ordered Ge1.5Si1.5N4 (R3), silicon-site bismuth, 1 in 6 by PBEsol → energy of substitution 6.0 eV
GaAlP2 (R3m), Ge substituting for Al, 1 in 7 by LDA (remark: doubtful: it includes the strain energy of another functional's geometry) → energy of substitution 2.1 eV
4H-SiC (P63mc), B substituting for Si (site 2 of 2), 1 in 16 by PBE (remark: doubtful: it includes the strain energy of another functional's geometry) → energy of substitution 2.4 eV
β-silicon nitride, nitrogen-site oxygen (site 2 of 2), 1 in 16 by PBE → energy of substitution 1.0 eV
ordered MoS0.25Se0.75Te (P3m1), tellurium-site bromine (site 4 of 4), 1 in 12 by r2SCAN+rVV10 → energy of substitution 0.4 eV
hawleyite (cadmium sulfide), cadmium-site indium, 1 in 16 by PET-OMat-S (machine-learned potential) → energy of substitution 0.3 eV
disodium hydrogen phosphate (P21), oxygen-site chlorine (site 4 of 4), 1 in 16 by PBEsol → energy of substitution 4.0 eV
La5YO9 (Cm), F substituting for O (site 1 of 9), 1 in 18 by SevenNet-0+D3(BJ) (machine-learned potential) → energy of substitution -0.2 eV